First-principles data

compound  space group  system  functional  result
ScHfCo2  P4/mmm  point defect Hf_Co^0, 32-atom simulation cell  DFT-PBEsol  density of states within about 0.4 eV of the Fermi energy 0.855 states/eV per atom; spin polarisation near the Fermi level 3.32 %; net magnetic moment of the simulation cell (spin only) 5.551 μB; max. atomic spin moment ms 0.569 μB
A15 Nb3Te  -  point defect Y_Nb, site fraction 1/24  DFT-PBEsol  density of states within about 0.4 eV of the Fermi energy 0.523 states/eV per atom
Ca2Rh3P  R-3m  -  MN15-L  density of states within about 0.4 eV of the Fermi energy 0.437 states/eV per atom
Ti10CuSb5  C2  point defect V_Sb^0 (next to 10 Ti), 32-atom simulation cell  DFT-PBEsol  density of states within about 0.4 eV of the Fermi energy 1.037 states/eV per atom
SrHfCu4Al2  P-6m2  point defect Hf_Cu^0 (11-fold site), 32-atom simulation cell  DFT-PBEsol  density of states within about 0.4 eV of the Fermi energy 0.544 states/eV per atom
Zr2RhNiCu2In2  P-4m2  point defect V_Zr^0, 32-atom simulation cell  DFT-PBEsol  density of states within about 0.4 eV of the Fermi energy 0.629 states/eV per atom
Au2GaSn2  Cmc21  point defect Cd_Ga, site fraction 1/6  DFT-r2SCAN  density of states within about 0.4 eV of the Fermi energy 0.299 states/eV per atom
LaNi4Si  Cmmm  point defect Hf_La, site fraction 1/6  DFT (LDA)  density of states within about 0.4 eV of the Fermi energy 0.628 states/eV per atom
Ba3LaSn2O9  P-3m1  Ga substituting for Sn, 1 in 4  DFT-r2SCAN  density of states within about 0.4 eV of the Fermi energy 0.732 states/eV per atom
Y4Ir3Au  P4/mmm  point defect Ta_Y (13-fold site), doped with 12.5% tantalum  DFT-PBEsol  density of states within about 0.4 eV of the Fermi energy 0.604 states/eV per atom
A15 V3Au  -  point defect Lu_Au, doped with 12.5% lutetium  DFT-r2SCAN  density of states within about 0.4 eV of the Fermi energy 1.286 states/eV per atom
Mg2Au4AgZn  P4/mmm  point defect Au_Ag^0, 32-atom simulation cell  DFT-r2SCAN  density of states within about 0.4 eV of the Fermi energy 0.262 states/eV per atom